Relaxed structures from a DFT study of Al on Si's site next to interstitial F in SiC (P63mc); 4H polytype, on the hexagonal site of Si

They can include metastable forms, forms that only their symmetry keeps from distorting, and reference structures, such as a clean host or a free molecule. Many lattices were held, and may come from another functional. Learned potentials proposed many of the starting structures, and made any amorphous part.

A supercell with the defect (1 Al, 80 C, 1 F and 79 Si atoms, charge -1, net moment 1 μB), relaxed in HSE06:
161
Lattice="-6.1558 10.6622 0 7.6948 -2.6655 -10.0772 -12.3116 -5.3311 0" pbc="T T T"
Si 0.006 -5.323 -10.069
Si -1.539 -2.668 -10.074
Si 1.537 -2.662 -10.076
Si -6.16 0.001 -10.074
Si -3.081 0 -10.074
Si 0 0.001 -10.075
Si 4.617 2.666 -10.076
C -10.951 2.673 -8.275
C -7.38 2.778 -8.344
C -6.167 -5.32 -8.193
C -3.082 -5.254 -8.229
C -7.688 -2.672 -8.185
C -4.626 -2.654 -8.188
C 4.565 -2.661 -8.192
C -1.536 -2.649 -8.185
C 1.53 -2.65 -8.187
C -9.222 -0.077 -8.225
C -6.153 -0.01 -8.183
C -3.078 0.002 -8.183
C -0.001 0.004 -8.185
C 3.075 0.006 -8.188
C -4.578 2.675 -8.185
C -1.529 2.665 -8.187
C 1.537 2.657 -8.188
C -3.075 5.335 -8.187
C -0.005 5.321 -8.189
C -6.128 5.372 -8.186
Si -4.619 -6.237 -7.582
Si -6.158 -3.56 -7.561
Si -3.084 -3.532 -7.572
Si 0.002 -3.536 -7.556
Si -7.704 -0.897 -7.556
Si -4.62 -0.892 -7.557
Si -1.538 -0.883 -7.558
Si 1.539 -0.88 -7.559
Si 4.613 -0.885 -7.563
Si -3.059 1.777 -7.555
Si 0.004 1.776 -7.558
Si 3.081 1.778 -7.56
Si -1.537 4.441 -7.56
Si 1.546 4.433 -7.562
Si -7.683 4.476 -7.555
Si -4.615 4.456 -7.554
Si -3.1 7.115 -7.56
Si -0.054 7.112 -7.582
Al -9.401 1.711 -7.484
Si -6.098 1.75 -7.547
F -9.077 3.398 -7.074
C -7.699 -6.22 -5.663
C -9.234 -3.555 -5.663
C -6.156 -3.559 -5.662
C -3.08 -3.55 -5.669
C -10.775 -0.901 -5.658
C -7.697 -0.899 -5.655
C -4.621 -0.891 -5.662
C -1.542 -0.887 -5.663
C 1.538 -0.883 -5.663
C -12.323 1.773 -5.67
C -6.154 1.773 -5.658
C -3.078 1.777 -5.662
C -0.002 1.774 -5.663
C -10.789 4.442 -5.654
C -4.606 4.447 -5.657
C -1.537 4.442 -5.666
C -6.151 7.121 -5.658
C -3.083 7.11 -5.663
C -7.634 4.475 -5.624
C -9.246 1.699 -5.5
Si -6.154 -5.335 -5.039
Si -7.691 -2.668 -5.043
Si -4.616 -2.669 -5.043
Si -1.542 -2.666 -5.043
Si -9.236 -0.033 -4.983
Si -6.162 -0.005 -5.039
Si -3.083 -0.001 -5.043
Si -0.003 0 -5.041
Si 3.079 0.002 -5.042
Si -10.771 2.647 -5.015
Si -7.706 2.657 -5.017
Si -4.617 2.67 -5.039
Si -1.539 2.669 -5.044
Si 1.538 2.662 -5.039
Si -9.223 5.329 -5.046
Si -6.132 5.349 -5.015
Si -3.071 5.334 -5.041
Si 0.003 5.333 -5.046
Si -4.616 8.004 -5.041
Si -1.538 7.996 -5.045
C -7.693 -2.667 -3.154
C -4.617 -2.668 -3.151
C -12.31 0 -3.152
C -3.085 -0.002 -3.158
C -0.006 -0.003 -3.154
C -13.85 2.665 -3.152
C -1.541 2.669 -3.161
C -3.072 5.333 -3.153
C -7.698 7.994 -3.153
C -4.617 7.996 -3.155
C -9.234 -5.331 -3.149
C -10.774 -2.671 -3.147
C -9.234 -0.033 -3.101
C -6.159 -0.001 -3.148
C -10.785 2.666 -3.122
C -7.685 2.666 -3.125
C -4.616 2.667 -3.15
C -12.31 5.328 -3.147
C -9.231 5.329 -3.148
C -6.142 5.338 -3.132
Si -10.781 -4.445 -2.52
Si -7.685 -4.438 -2.534
Si -12.314 -1.776 -2.525
Si -9.23 -1.793 -2.5
Si -6.154 -1.777 -2.521
Si -3.078 -1.778 -2.522
Si -13.847 0.889 -2.521
Si -10.771 0.883 -2.509
Si -7.697 0.884 -2.509
Si -4.62 0.89 -2.523
Si -1.549 0.894 -2.534
Si -15.389 3.549 -2.529
Si -12.315 3.555 -2.51
Si -9.234 3.552 -2.515
Si -6.152 3.558 -2.51
Si -3.076 3.557 -2.522
Si -10.769 6.218 -2.521
Si -7.691 6.218 -2.519
Si -4.608 6.22 -2.516
Si -6.158 8.881 -2.524
C -1.561 0.9 -0.657
C -10.787 -4.443 -0.624
C -12.318 -1.773 -0.635
C -9.226 -1.783 -0.617
C -6.151 -1.771 -0.625
C -13.85 0.892 -0.624
C -10.775 0.888 -0.613
C -7.695 0.89 -0.615
C -4.624 0.894 -0.628
C -15.391 3.546 -0.64
C -12.316 3.558 -0.612
C -9.234 3.555 -0.617
C -6.154 3.556 -0.616
C -3.079 3.558 -0.628
C -13.829 6.236 -0.648
C -10.767 6.222 -0.623
C -7.693 6.218 -0.623
C -4.611 6.215 -0.632
C -9.233 8.888 -0.625
C -6.158 8.876 -0.637
Si -15.382 5.329 -0.072
Si -10.776 -2.653 -0.005
Si -12.317 -0.001 0.001
Si -3.087 0.006 -0.005
Si -0.041 -0.007 -0.014
Si -4.616 2.669 -0.001
Si -1.544 2.665 -0.004
Si -12.307 5.335 0
Si -9.23 5.331 0
Si -6.151 5.332 -0.001
Si -10.771 7.999 -0.001
Si -7.693 7.995 -0.001
Si -4.62 7.987 -0.003
